Computed values

Within r²SCAN shifted to the HSE06 gap, BaTm2O4 [Pnma] is found to have a refractive index at 589 nm (along a) of 1.96, a refractive index at 589 nm (along b) of 1.99 and a refractive index at 589 nm (along c) of 1.97. CaPbBr4 [P2/m] was studied in r²SCAN+rVV10 shifted to the HSE06 gap, where its refractive index at 589 nm (nearly perpendicular to the bc plane) equals 2.01, its refractive index at 589 nm (along b) equals 2.09 and its refractive index at 589 nm (at 6° from c) equals 2.11. Within r²SCAN+rVV10 shifted to the HSE06 gap, Tl3AgNp2S6 [C2/m] is found to have a refractive index at 589 nm (at 10° from c) of 3.11, a refractive index at 589 nm (at 7° from b) of 3.19 and a refractive index at 589 nm (nearly perpendicular to the bc plane) of 3.21. CrSn2F6 [C2/c] was studied in r²SCAN+U+rVV10 shifted to the HSE06 gap, where its refractive index at 589 nm (along b) equals 1.85, its refractive index at 589 nm (along a) equals 1.89 and its refractive index at 589 nm (perpendicular to the ab plane) equals 1.91. UNpCl6 [R-3] was studied in r²SCAN+U shifted to the HSE06 gap, where its refractive index at 589 nm (across c) equals 1.85 and its refractive index at 589 nm (along c) equals 1.91. Within r²SCAN+U shifted to the HSE06 gap, Ba2CeMoO6 [I4/m] is found to have a refractive index at 589 nm (across c) of 2.04 and a refractive index at 589 nm (along c) of 1.28. BaZn2O3 [Immm] was studied in r²SCAN shifted to the HSE06 gap, where its refractive index at 589 nm (along a) equals 2.05, its refractive index at 589 nm (along b) equals 2.04 and its refractive index at 589 nm (along c) equals 2.05. MgV2Br6 [C2/m] was studied in r²SCAN+U+rVV10 shifted to the HSE06 gap, where its refractive index at 589 nm (at 29° from a) equals 1.91, its refractive index at 589 nm (at 45° from c) equals 1.97 and its refractive index at 589 nm (at 9° from b) equals 1.97. K3RhO3 [P-1] was studied in r²SCAN shifted to the HSE06 gap, where its refractive index at 589 nm (at 39° from c) equals 1.78, its refractive index at 589 nm (at 44° from a) equals 1.94 and its refractive index at 589 nm (at 36° from b) equals 2.00. CaBr2·H2O [Pnma] was studied in r²SCAN+rVV10 shifted to the HSE06 gap, where its refractive index at 589 nm (along a) equals 1.85, its refractive index at 589 nm (along b) equals 1.88 and its refractive index at 589 nm (along c) equals 1.88. Within r²SCAN+rVV10 shifted to the HSE06 gap, NbOCl3 [P42/mnm] is found to have a refractive index at 589 nm (across c) of 2.24 and a refractive index at 589 nm (along c) of 2.28. Li3TbY2S6 [C2/m] was studied in r²SCAN shifted to the HSE06 gap, where its refractive index at 589 nm (perpendicular to the ab plane) equals 2.36, its refractive index at 589 nm (along a) equals 2.46 and its refractive index at 589 nm (along b) equals 2.46.